Calculated properties

[HSE12s] Nb2Ta3V2C7 [R3m]: density of states within about 0.4 eV of the Fermi level = 0.300 states/eV per atom
[r²SCAN+SOC] SnAu2Mg [Fm-3m]: theoretical band gap = 0.00 eV
[PET-OMAD-S (machine-learned potential)] Ti5Se4 [I4/m], (110) slab, t_film = 6.8 Å: surface energy = 0.65 J/m²
[DFT (r2SCAN)] CoMnV6 [P4/mmm], neutral Mn antisite on the Co site, cell size N_atoms = 32: mean outward shift of the defect site's first shell of neighbours = -0.016 Å, largest shift of a host atom = 0.016 Å
[PET-OMat-S (machine-learned potential)] CoRu4Mo [P-6m2]: formation energy = 0.09 eV per atom
[HSE12s] NbMo6 [R-3], (10-10) surface, 10.2 Å film (remark: doubtful: it includes the strain energy of another functional's geometry): surface energy = 3.38 J/m²
[rev-vdW-DF2] As2Te2S [C2/m]: formation energy = -0.04 eV per atom
[DFT (r2SCAN)] Sn15LiSe16 [Im-3m]: lattice constant a = 11.95 Å
[PBEsol+D3(BJ)] Al4Np [Imma], (100) slab, t_film = 8.8 Å (remark: not the ground state; doubtful): net magnetic moment = 0.83 μB per atom
[vdW-DF-cx] SrGeV2O8 [P-3], neutral vacancy on the O sublattice (1-fold site), cell size N_atoms = 36: theoretical widest gap near the Fermi level = 2.373 eV, theoretical gap between filled and empty levels = 0.000 eV
[hybrid DFT (HSE06)] Zn4Cu3La2Mg [P-4m2]: density of states within about 0.4 eV of the Fermi level = 0.616 states/eV per atom
[hybrid DFT (HSE06)] PtWNb6 [I4/mmm], (100) slab, t_film = 9.2 Å: density of states within about 0.2 eV of the Fermi level = 0.739 states/eV per atom
[vdW-DF-C09] MgRh2, (10-10) film, about 13 Å thick: work function = 3.89 eV
[hybrid DFT (HSE06)] GaCrTaC [P-6m2], W substituting for Ta, on 1 of 8 sublattice sites: density of states within about 0.4 eV of the Fermi level = 0.282 states/eV per atom, spin polarisation near the Fermi level = 38.64 %, net spin moment of the cell = 19.4 μB, largest spin moment on one atom = 2.626 μB
[TM] TaRb3S2Se2 [Fmm2], neutral Xe interstitial, 32-site supercell, all Δμ = 0 relative to the elemental phases (remark: doubtful: it includes the strain energy of another functional's geometry): formation energy = 1.62 eV
[hybrid DFT (HSE06)] MoTaHf2Si2 [Pmn2_1], (100) slab, t_film = 3.5 Å: work function = 3.80 eV